PET-OMat-S (machine-learned potential) gives hexagonal TiAs (space group P6_3/mmc) (initial space group P63/mmc) a bulk modulus of 118 GPa.
PBEsol predicts that NaCl-type TlBr has a bulk modulus of 21 GPa. As measured, TlBr (Pm-3m) has a bulk modulus of 22.4 GPa (adiabatic).
GFN1-xTB (tight binding) predicts that cubic Ga3InN4 (space group P-43m) has a bulk modulus of 93 GPa.
PBE gives PbSiGe2 (space group P-4m2) (remark: doubtful: differences from other cells or methods may come from unequal k-meshes, smearings or other settings) a bulk modulus of 50 GPa.
MACE-MPA-0 (machine-learned potential) gives rhombohedral CdZnHf2O6 (space group R3) a bulk modulus of 142 GPa.
PBEsol predicts that trigonal LiInS2 (space group P3m1) has a bulk modulus of 37 GPa.
PET-OMat-S (machine-learned potential) gives PrAuCd (space group P63/mmc) a bulk modulus of 61 GPa.
GFN1-xTB (tight binding) gives rhombohedral SiGe (space group R-3m) a bulk modulus of 76 GPa.
AM05 predicts that rhombohedral KLaNBr (space group R3m) has a bulk modulus of 43 GPa.
PBEsol gives cubic perovskite SrSnO3 a bulk modulus of 135 GPa.
MACE-MPA-0 (machine-learned potential) gives monoclinic FeVSi2 (space group P2_1) a bulk modulus of 159 GPa.
PET-OMat-S (machine-learned potential) predicts that trigonal MgCoO2 (space group P3m1) (remark: not the ground state) has a bulk modulus of 120 GPa.